Computed values

- YNiBi(110) [F-43m] on top of TiO2(110) [P4_2/mnm]: r2SCAN+rVV10 with HSE06 band edges Ev(YNiBi) - Ev(TiO2) 3.26 eV, Ec(YNiBi) - Ec(TiO2) 0.105 eV
- SrMnO3(100) [Pm-3m] on top of SrO2(001) [I4/mmm]: r2SCAN+rVV10 with HSE06 band edges Ev(SrMnO3) - Ev(SrO2) -0.634 eV, Ec(SrMnO3) - Ec(SrO2) -3.39 eV
- F-43m TiPtGe(110) on Fm-3m GeTe(110): r2SCAN+rVV10 with HSE06 band edges Ev(TiPtGe) - Ev(GeTe) -0.561 eV, Ec(TiPtGe) - Ec(GeTe) 0.662 eV
- CdZnTe2(112) [P-4m2] [zincblende (110)] on top of Tm2O2S(0001) [P-3m1]: r2SCAN+rVV10 with HSE06 band edges (remark: 4f levels left out) Ev(CdZnTe2) - Ev(Tm2O2S) 1.04 eV, Ec(CdZnTe2) - Ec(Tm2O2S) -1.57 eV
- Fm-3m KI(110) on I-42d CuInS2(110), fit 2: r2SCAN+rVV10 with HSE06 band edges Ev(KI) - Ev(CuInS2) -1.28 eV, Ec(KI) - Ec(CuInS2) 2.24 eV
- RbErS2(0001) [R-3m] on top of Al2O3(0001) [R-3c]: r2SCAN+rVV10 with HSE06 band edges (remark: 4f levels left out) Ev(RbErS2) - Ev(Al2O3) 2.62 eV, Ec(RbErS2) - Ec(Al2O3) -2.41 eV
- ZnGa2Te4(100) [I-4] on top of ZnTe(100) [F-43m]: r2SCAN+rVV10 with HSE06 band edges Ev(ZnGa2Te4) - Ev(ZnTe) 0.0110 eV, Ec(ZnGa2Te4) - Ec(ZnTe) -0.484 eV
- InGaAs2(112) [P-4m2] [zincblende (110)] on top of InSb(110) [F-43m]: r2SCAN+rVV10 with HSE06 band edges Ev(InGaAs2) - Ev(InSb) -0.101 eV, Ec(InGaAs2) - Ec(InSb) 0.369 eV
- HfSe3(001) [P2_1/m] on top of CaF2(110) [Fm-3m]: r2SCAN+rVV10 with HSE06 band edges Ev(HfSe3) - Ev(CaF2) 3.02 eV, Ec(HfSe3) - Ec(CaF2) -5.65 eV
- InP(110) [F-43m] on top of CuGaS2(110) [I-42d]: r2SCAN+rVV10 with HSE06 band edges Ev(InP) - Ev(CuGaS2) 0.141 eV, Ec(InP) - Ec(CuGaS2) -0.660 eV
- Ar(110) [Fm-3m] on top of BN(110) [F-43m]: r2SCAN+rVV10 with HSE06 band edges Ev(Ar) - Ev(BN) -3.21 eV, Ec(Ar) - Ec(BN) 1.41 eV
- Ga2O3(100) [C2/m] on top of MgSe(100) [Fm-3m]: r2SCAN+rVV10 with HSE06 band edges Ev(Ga2O3) - Ev(MgSe) -2.62 eV, Ec(Ga2O3) - Ec(MgSe) -0.986 eV
- Cccm SrGa2Te4(010) on Fd-3m Si(111): r2SCAN+rVV10 with HSE06 band edges Ev(SrGa2Te4) - Ev(Si) -0.493 eV, Ec(SrGa2Te4) - Ec(Si) -0.762 eV
- TaBO4(110) [I4_1/amd] on top of Si(100) [Fd-3m]: r2SCAN+rVV10 with HSE06 band edges Ev(TaBO4) - Ev(Si) -3.91 eV, Ec(TaBO4) - Ec(Si) 0.265 eV
- Fd-3m ZnCr2O4(100) on R-3m NaYS2(10-14): r2SCAN+rVV10 with HSE06 band edges Ev(ZnCr2O4) - Ev(NaYS2) -0.662 eV, Ec(ZnCr2O4) - Ec(NaYS2) 0.412 eV
- P63mc ZnO(11-20) on P21/c Mg3P2O8(011): r2SCAN+rVV10 with HSE06 band edges Ev(ZnO) - Ev(Mg3P2O8) 1.44 eV, Ec(ZnO) - Ec(Mg3P2O8) -3.28 eV